First-principles data

Crystal; Case; Functional; Remark; Specific resistance added to the clean boundary's [fΩ m²]; Specific resistance [fΩ m²]; Mean electron reflection probability [%]; Landauer conductance per area [×10¹⁵ S/m²]
Cl at the asymmetric 52.2° grain boundary (3 -4 0)/(2 -11 10) (Σ75) in fcc Cu; lowest configuration found in the search, areal density 8.34 solute atoms/nm²; r2SCAN + Landauer transport; "this method missed its lab check on pure metals' clean boundaries; the solute changed the boundary's structure"; 1.396; 1.59; 65.0; 0.4085